Computed values

tavorite-type LiV(PO<sub>4</sub>)F by Meep, on r2SCAN+U with the gap of HSE06 → extinction ratio of the wire-grid polariser at a wavelength of 193 nm 3.6 dB, TM transmittance of the wire-grid polarizer at 193 nm 76 %
AcMg4Tl2 (P42/mnm) by Meep, on r2SCAN → extinction ratio of the wire-grid polariser at a wavelength of 193 nm 2.0 dB, TM transmittance of the wire-grid polarizer at 193 nm 24 %
Sc2Mo3O12 (Pbcn) by Meep, on r2SCAN with the gap of HSE06 → extinction ratio of the wire-grid polariser at a wavelength of 193 nm 39.9 dB, TM transmittance of the wire-grid polarizer at 193 nm 26 %
NbVP (Pnma) by Meep, on r2SCAN → extinction ratio of the wire-grid polariser at a wavelength of 193 nm 27.3 dB, TM transmittance of the wire-grid polarizer at 193 nm 29 %
In1 Li1 O2 (I4<sub>1</sub>/amd), gap: G0W0, wavelength: 193, period: 100, width: 30, height: 150 by Meep, on r2SCAN with the gap of G0W0@r2SCAN → extinction ratio of the wire-grid polariser at a wavelength of 193 nm 11.4 dB, TM transmittance of the wire-grid polarizer at 193 nm 52 %
Mn4 O9 Ta2 (P-3c1) by Meep, on r2SCAN+U with the gap of HSE06 → extinction ratio of the wire-grid polariser at a wavelength of 193 nm 20.9 dB, TM transmittance of the wire-grid polarizer at 193 nm 33 %
Lu2CuO4 (I4/mmm) by Meep, on r2SCAN+U with the gap of HSE06 → extinction ratio of the wire-grid polariser at a wavelength of 193 nm 5.7 dB, TM transmittance of the wire-grid polarizer at 193 nm 68 %
Sb1 Se6 Te2 (C2/m) by Meep, on r2SCAN+rVV10 → extinction ratio of the wire-grid polariser at a wavelength of 193 nm 7.3 dB, TM transmittance of the wire-grid polarizer at 193 nm 26 %
La10Sn4O3 (I4/mmm) by Meep, on r2SCAN+rVV10 → extinction ratio of the wire-grid polariser at a wavelength of 193 nm 10.8 dB, TM transmittance of the wire-grid polarizer at 193 nm 25 %
Ge3 Mg1 Tb2 (Pnma) by Meep, on r2SCAN → extinction ratio of the wire-grid polariser at a wavelength of 193 nm 16.1 dB, TM transmittance of the wire-grid polarizer at 193 nm 30 %
Cu1 Hg2 Se3 (Imm2) by Meep, on r2SCAN → extinction ratio of the wire-grid polariser at a wavelength of 193 nm 30.2 dB, TM transmittance of the wire-grid polarizer at 193 nm 27 %
Fe1 Ho1 O3 (Pnma) by Meep, on r2SCAN+U with the gap of HSE06 → extinction ratio of the wire-grid polariser at a wavelength of 193 nm 18.8 dB, TM transmittance of the wire-grid polarizer at 193 nm 36 %